Calculated properties

With r2SCAN+rVV10, we obtain for Y2O3(110) deposited on MgTiO3(10-14) a work of separation per unit area of 1.68 J/m2, a shortest distance across the interface of 1.87 Å and a dipole-induced potential shift at the interface of -1.79 eV.

With r2SCAN+rVV10, we obtain for C2/m Ni3Sn4(100) on Fm-3m NbC(100) a work of separation per unit area of 2.58 J/m2, a shortest distance across the interface of 1.84 Å and a CPD of 0.824 eV.

Calculations on Fdd2 Ag2O3(110) on R-3m CdCN2(01-12), fit 2 with r2SCAN+rVV10 yield a work of separation per unit area of 1.27 J/m2, a shortest distance across the interface of 1.43 Å and a dipole-induced potential shift at the interface of 2.16 eV.

With r2SCAN+rVV10, we obtain for PbI2(0001) [4H polytype] deposited on BeO(10-10) a work of separation per unit area of 0.250 J/m2, a shortest distance across the interface of 3.43 Å and a dipole-induced potential shift at the interface of -0.0475 eV.

Calculations on Pd(100) deposited on CaF2(111) with r2SCAN+rVV10 (remark: this method failed a lab check: work of separation) yield a work of separation per unit area of 0.585 J/m2.

With r2SCAN+rVV10, we obtain for Im-3m V(111) on P63/mmc Sr(0001) a work of separation per unit area of 2.08 J/m2, a shortest distance across the interface of 3.31 Å and a CPD of 1.14 eV.

With r2SCAN+rVV10, we obtain for Fm-3m PbSe(110) on F-43m InAs(110) a work of separation per unit area of 0.916 J/m2, a shortest distance across the interface of 2.71 Å and a dipole-induced potential shift at the interface of -0.330 eV.

Calculations on SrY2O4(001) deposited on Ge3N4(10-10) with r2SCAN+rVV10 yield a work of separation per unit area of 1.64 J/m2, a shortest distance across the interface of 1.77 Å and a dipole-induced potential shift at the interface of -1.19 eV.

Calculations on Ba2PdF6(100) deposited on RbCaF3(100) with r2SCAN+rVV10 yield a work of separation per unit area of 0.911 J/m2, a shortest distance across the interface of 2.19 Å and a dipole-induced potential shift at the interface of 1.21 eV.

Calculations on Pm-3m ScRh3(111) on Fm-3m Cu(111), fit 3 with r2SCAN+rVV10 yield a work of separation per unit area of 3.48 J/m2, a shortest distance across the interface of 2.45 Å and a CPD of -0.588 eV.

Calculations on Im-3m Li(110) on Pm-3m TbMg(110), fit 3 with r2SCAN+rVV10 yield a work of separation per unit area of 1.38 J/m2, a shortest distance across the interface of 2.85 Å and a CPD of -0.424 eV.

With r2SCAN+rVV10, we obtain for Au(110) deposited on LaSb5O12(10-14) (remark: this method failed a lab check: work of separation) a work of separation per unit area of 0.901 J/m2.

With r2SCAN+rVV10, we obtain for OsAs2(010) deposited on rhombohedral InSe(0001) a work of separation per unit area of 0.268 J/m2, a shortest distance across the interface of 3.28 Å and a dipole-induced potential shift at the interface of 0.0690 eV.

With r2SCAN+rVV10, we obtain for TiAl3(001) deposited on YH2(111) a work of separation per unit area of 2.03 J/m2, a shortest distance across the interface of 1.93 Å and a CPD of 1.54 eV.

With r2SCAN+rVV10, we obtain for TaSi2(0001) deposited on RbH(100) (remark: this method failed a lab check: work of separation) a work of separation per unit area of 0.973 J/m2.

With r2SCAN+rVV10, we obtain for AgAuF4(110) deposited on CuInS2(110) a work of separation per unit area of 0.847 J/m2, a shortest distance across the interface of 2.17 Å and a dipole-induced potential shift at the interface of 0.142 eV.

With r2SCAN+rVV10, we obtain for Nb5Se4(110) deposited on TiAl3(001) a work of separation per unit area of 1.98 J/m2, a shortest distance across the interface of 2.51 Å and a CPD of -0.403 eV.

Calculations on Pt(111) deposited on SrV2O6(100) with r2SCAN+rVV10 (remark: this method failed a lab check: work of separation) yield a work of separation per unit area of 0.366 J/m2.

With r2SCAN+rVV10, we obtain for CrPSe4 in bilayer form (remark: this method failed a lab check: work of separation) a separation energy per unit area of 0.271 J/m2.

With r2SCAN+rVV10, we obtain for InP(111)B deposited on Bi2GeTe4(0001) a work of separation per unit area of 0.245 J/m2, a shortest distance across the interface of 2.87 Å and a dipole-induced potential shift at the interface of 0.609 eV.

With r2SCAN+rVV10, we obtain for FeNi(001) deposited on Cu(100), lattice match 2 a work of separation per unit area of 4.59 J/m2, a shortest distance across the interface of 2.57 Å and a CPD of 0.222 eV.

Calculations on LaB6(111) deposited on Cu(100), lattice match 3 with r2SCAN+rVV10 yield a work of separation per unit area of 2.27 J/m2, a shortest distance across the interface of 2.03 Å and a CPD of -0.710 eV.

Calculations on P21/m Ta2Se3(10-1) on Imma BaPbO3(121) with r2SCAN+rVV10 (remark: this method failed a lab check: work of separation) yield a work of separation per unit area of 1.67 J/m2.

Calculations on IrO2(101) deposited on CsAu(110) with r2SCAN+rVV10 (remark: this method failed a lab check: work of separation) yield a work of separation per unit area of 0.977 J/m2.